First-principles data

With HSE06-D3(BJ)//r2SCAN+rVV10, we obtain for the reaction Zr* + F* + H2(g) → ZrH* + HF(g) at a top Zr atom (originally bonded to 6 F) on a-ZrF4 (simulation cell with a 1.39 nm² cross-section parallel to the surface) (remark: not checked against measurements; one site of one small amorphous model) a reaction energy of the ligand's uptake of 1.76 eV.
Calculations on the reaction Cd* + pyridine(g) → Cd(py)* (py = pyridine) at a top Cd atom (originally bonded to 7 F) on (111) CdF2 (simulation cell with a 1.50 nm² cross-section parallel to the surface) with HSE06-D3(BJ)//r2SCAN+rVV10 (remark: not checked against measurements) yield a reaction energy of the ligand's uptake of -1.03 eV.